[hybrid DFT (HSE06)] monoclinic hafnium oxide, H-Sr pair (H(i)–Sr(Hf)), μ_tot(q = +1) = 0 μB, μ_tot(q = 0) = 1 μB (remark: one charge is never the lowest (negative U)): configuration coordinate displacement ΔQ for the +1/0 transition = 5.24 amu^½ Å, largest atom displacement on changing charge state, +1/0 = 0.55 Å